DFT results

crystal & case & functional & remark & initial-state In 1s core-level binding energy shift relative to the In average in the defect-free film [eV] & initial-state chemical shift of the In 1s XPS binding energy from the same atom's defect-free value [eV] \\
\hline
underdense amorphous InGaZnO4 of density 4.75 g/cm³ & In atom (with a share of the trapped electrons; neighbours O at 2.16, 2.34 and 2.46 Å; nearest metal Zn at 2.99 Å; 2.49 Å from the defect) at interstitial H (charge -1; as a hydroxyl; nearest metals Ga at 2.4 Å, In at 2.5 Å, In at 2.6 Å, In at 2.8 Å and Ga at 3.0 Å) & r²SCAN & not checked against measurements; a learned potential made the glass; it may ionize in a larger cell; metals trap two of the electrons, and in HSE06 such forms are almost never as stable as charge +1; without the cell's charged background, about 0.2 eV higher per unit of positive charge; with the core hole its sign may differ & -0.42 & -0.61 \\